First-principles data

Task: estimate the LAK with a full core hole on r²SCAN geometries result for an O atom (of a hydroxyl; neighbours Zn at 2.14 Å (which has 5 O), In at 2.15 Å (6 O), In at 2.57 Å (6 O); H at 0.979 Å; 0.98 Å from the defect) at interstitial H (charge +1; as a hydroxyl; nearest metals Zn at 2.4 Å, In at 2.5 Å, In at 2.7 Å, Ga at 3.0 Å and In at 3.0 Å) in amorphous In-Ga-Zn-O (In:Ga:Zn = 3:1:2) (1 eV line broadening, absolute energy scale set by the measured peak of ZnO) (remark: such values missed their lab check; a learned potential made the glass).
Answer: rising-edge energy at 0.25 Mb in the O K-edge absorption spectrum 533.04 eV, O K-edge XAS centroid (528–548 eV) 539.05 eV, X-ray absorption peak energy Ep (O K edge, 1st of 3 peaks) 535.3 eV, O K-edge absorption peak energy (2nd of 3 peaks) 539.0 eV and energy of the 3rd of 3 peaks in the O K-edge XAS spectrum 547.2 eV

Q: What does r²SCAN with half a core hole give for an O atom (neighbours Zn at 1.93 Å (which has 4 O), Zn at 1.99 Å (4 O), Ga at 2.06 Å (5 O), In at 2.12 Å (6 O)) in amorphous In-Ga-Zn-O (In:Ga:Zn = 1:3:6) (sample 4, generated by quenching, no defect introduced, smeared by 1 eV, energy axis anchored to the peak position measured for ZnO) (remark: such values missed their lab check; a learned potential made the glass)?
A: The rising-edge energy at 0.25 Mb in the O K-edge absorption spectrum is 532.29 eV, the O K-edge XAS centroid (528–548 eV) is 539.13 eV, the X-ray absorption peak energy Ep (O K edge, 1st of 3 peaks) is 535.2 eV, the O K-edge absorption peak energy (2nd of 3 peaks) is 538.1 eV and the energy of the 3rd of 3 peaks in the O K-edge XAS spectrum is 540.6 eV.

Task: estimate the r²SCAN with half a core hole result for an O atom (neighbours In at 2.14 Å (which has 5 O), In at 2.14 Å (5 O), In at 2.15 Å (5 O), In at 2.23 Å (5 O)) in amorphous In2O3 (defect-free, quenched sample 4, 1 eV broadening, energy scale calibrated to ZnO's measured peak) (remark: such values missed their lab check; a learned potential made the glass).
Answer: rising-edge energy at 0.25 Mb in the O K-edge absorption spectrum 531.31 eV, O K-edge XAS centroid (528–548 eV) 538.71 eV, X-ray absorption peak energy Ep (O K edge, 1st of 2 peaks) 533.2 eV and O K-edge absorption peak energy (2nd of 2 peaks) 538.7 eV

Q: What does r²SCAN with half a core hole give for an O atom (neighbours Ga at 1.81 Å (which has 4 O), In at 2.11 Å (5 O), In at 2.24 Å (6 O)) in amorphous In-Ga-Zn-O (In:Ga:Zn = 1:3:2) (sample 4, generated by quenching, no defect introduced, smeared by 1 eV, energy axis anchored to the peak position measured for ZnO) (remark: such values missed their lab check; a learned potential made the glass)?
A: The rising-edge energy at 0.25 Mb in the O K-edge absorption spectrum is 531.25 eV, the O K-edge XAS centroid (528–548 eV) is 538.45 eV, the X-ray absorption peak energy Ep (O K edge, 1st of 3 peaks) is 533.8 eV, the O K-edge absorption peak energy (2nd of 3 peaks) is 539.1 eV and the energy of the 3rd of 3 peaks in the O K-edge XAS spectrum is 543.2 eV.

Task: estimate the r²SCAN with half a core hole result for an O atom (neighbours Ga at 1.88 Å (which has 4 O), Ga at 1.88 Å (4 O), Ga at 1.96 Å (5 O)) in Ga₂O₃ in the amorphous phase (sample 2, generated by quenching, no defect introduced, smeared by 1 eV, energy axis anchored to the peak position measured for ZnO) (remark: such values missed their lab check; a learned potential made the glass).
Answer: rising-edge energy at 0.25 Mb in the O K-edge absorption spectrum 533.22 eV, O K-edge XAS centroid (528–548 eV) 539.29 eV, X-ray absorption peak energy Ep (O K edge, 1st of 3 peaks) 534.9 eV, O K-edge absorption peak energy (2nd of 3 peaks) 539.3 eV and energy of the 3rd of 3 peaks in the O K-edge XAS spectrum 546.3 eV

Q: What does r²SCAN with a full core hole give for an O atom (neighbours Zn at 1.88 Å (which has 4 O), Zn at 1.91 Å (4 O), In at 2.07 Å (5 O); 3.73 Å from the defect) at an O vacancy (charge 0; the missing O was bonded to 3 In; nearest metals In at 2.0 Å, Zn at 2.2 Å, In at 2.4 Å, In at 2.5 Å and In at 2.9 Å) in amorphous In-Ga-Zn oxide (In:Ga:Zn = 5:1:3) (1 eV broadening, energy scale calibrated to ZnO's measured peak) (remark: such values missed their lab check; a learned potential made the glass; the structure isn't a minimum in HSE06; it may ionize in a larger cell)?
A: The rising-edge energy at 0.25 Mb in the O K-edge absorption spectrum is 531.47 eV, the O K-edge XAS centroid (528–548 eV) is 538.56 eV, the X-ray absorption peak energy Ep (O K edge, 1st of 3 peaks) is 536.6 eV, the O K-edge absorption peak energy (2nd of 3 peaks) is 540.0 eV and the energy of the 3rd of 3 peaks in the O K-edge XAS spectrum is 546.6 eV.

Task: estimate the LAK with a full core hole on r²SCAN geometries result for an O atom (neighbours In at 2.06 Å (which has 5 O), In at 2.06 Å (5 O), In at 2.11 Å (5 O)) in amorphous In-Ga-Zn oxide (In:Ga:Zn = 1:2:1) (defect-free, quenched sample 1, 1 eV broadening, energy scale calibrated to ZnO's measured peak) (remark: such values missed their lab check; a learned potential made the glass).
Answer: rising-edge energy at 0.25 Mb in the O K-edge absorption spectrum 531.34 eV, O K-edge XAS centroid (528–548 eV) 538.27 eV, X-ray absorption peak energy Ep (O K edge, 1st of 5 peaks) 532.6 eV, O K-edge absorption peak energy (2nd of 5 peaks) 534.9 eV, energy of the 3rd of 5 peaks in the O K-edge XAS spectrum 536.7 eV and energy position of peak 4 of 5 in the O K-edge X-ray absorption near-edge structure 539.5 eV

Q: What does r²SCAN with a full core hole give for an O atom (neighbours Ga at 1.91 Å (which has 5 O), Zn at 2.01 Å (5 O), In at 2.08 Å (4 O); 2.61 Å from the defect) at an O vacancy (charge 0; the missing O was bonded to 2 In, 1 Ga and 1 Zn; nearest metals In at 1.8 Å, Zn at 1.9 Å, Ga at 2.2 Å, In at 2.7 Å and Zn at 3.2 Å) in InGaZnO₄ in the amorphous phase (1 eV line broadening, absolute energy scale set by the measured peak of ZnO) (remark: such values missed their lab check; a learned potential made the glass)?
A: The rising-edge energy at 0.25 Mb in the O K-edge absorption spectrum is 531.24 eV, the O K-edge XAS centroid (528–548 eV) is 538.48 eV, the X-ray absorption peak energy Ep (O K edge, 1st of 2 peaks) is 533.7 eV and the O K-edge absorption peak energy (2nd of 2 peaks) is 539.7 eV.

Task: estimate the LAK with a full core hole on r²SCAN geometries result for the O atom (of those within 4 Å) whose 1s level changes most at an O vacancy (charge 0) in amorphous In-Ga-Zn oxide (In:Ga:Zn = 4:1:1) (remark: such values missed their lab check; a learned potential made the glass; some sites may ionize in a larger cell; some sites aren't minima in HSE06; some sites include a lasting rearrangement of the glass).
Answer: arithmetic mean of the oxygen K-edge onsets of 12 sites (defined at 0.25 Mb, 1 eV spectral broadening, energy axis calibrated with the measured ZnO peak) 531.48 eV, minimum O K-edge absorption onset over 12 sites (cross-section threshold 0.25 Mb, 1 eV broadening, calibrated to the measured ZnO peak) 530.55 eV, highest site-resolved O K-edge NEXAFS onset (12 sites, threshold of 0.25 Mb, spectra broadened by 1 eV and calibrated to the experimental peak of ZnO) 532.25 eV, 1σ spread in the O K-edge onset energy across 12 sites 0.52 eV, mean O K-edge centroid energy for 12 sites (528–548 eV window, 1 eV broadening, calibrated against the experimental ZnO peak) 538.36 eV and normalized first moment of the O K-edge XAS over 528–548 eV (1 eV broadening, energy axis aligned to the experimental ZnO peak, lowest of 12 sites) 538.07 eV

Q: What does LAK with a full core hole on r²SCAN geometries give for an O atom (neighbours Ga at 1.95 Å (which has 5 O), Zn at 2.00 Å (4 O), In at 2.10 Å (5 O), In at 2.35 Å (6 O)) in amorphous In-Ga-Zn oxide (In:Ga:Zn = 3:1:1) (defect-free, quenched sample 2, 1 eV broadening, energy scale calibrated to ZnO's measured peak) (remark: such values missed their lab check; a learned potential made the glass)?
A: The rising-edge energy at 0.25 Mb in the O K-edge absorption spectrum is 532.12 eV, the O K-edge XAS centroid (528–548 eV) is 538.45 eV, the X-ray absorption peak energy Ep (O K edge, 1st of 2 peaks) is 534.5 eV and the O K-edge absorption peak energy (2nd of 2 peaks) is 539.1 eV.

Q: What does LAK with a full core hole on r²SCAN geometries give for an O atom (neighbours Ga at 1.88 Å (which has 5 O), Zn at 1.93 Å (4 O), In at 2.11 Å (6 O)) in amorphous In-Ga-Zn-O (In:Ga:Zn = 4:2:3) (sample 3, generated by quenching, no defect introduced, smeared by 1 eV, energy axis anchored to the peak position measured for ZnO) (remark: such values missed their lab check; a learned potential made the glass)?
A: The rising-edge energy at 0.25 Mb in the O K-edge absorption spectrum is 531.43 eV, the O K-edge XAS centroid (528–548 eV) is 538.72 eV, the X-ray absorption peak energy Ep (O K edge, 1st of 4 peaks) is 533.1 eV, the O K-edge absorption peak energy (2nd of 4 peaks) is 536.7 eV, the energy of the 3rd of 4 peaks in the O K-edge XAS spectrum is 539.2 eV and the energy position of peak 4 of 4 in the O K-edge X-ray absorption near-edge structure is 543.0 eV.

Task: estimate the r²SCAN with a full core hole result for an O atom (neighbours Zn at 1.98 Å (which has 4 O), Zn at 2.04 Å (4 O), Zn at 2.15 Å (5 O), In at 2.29 Å (5 O), Zn at 2.29 Å (5 O)) in a-InZnO (In:Zn = 1:3) (sample 2, generated by quenching, no defect introduced, smeared by 1 eV, energy axis anchored to the peak position measured for ZnO) (remark: such values missed their lab check; a learned potential made the glass).
Answer: rising-edge energy at 0.25 Mb in the O K-edge absorption spectrum 531.69 eV, O K-edge XAS centroid (528–548 eV) 538.31 eV, X-ray absorption peak energy Ep (O K edge, 1st of 3 peaks) 535.0 eV, O K-edge absorption peak energy (2nd of 3 peaks) 537.4 eV and energy of the 3rd of 3 peaks in the O K-edge XAS spectrum 547.1 eV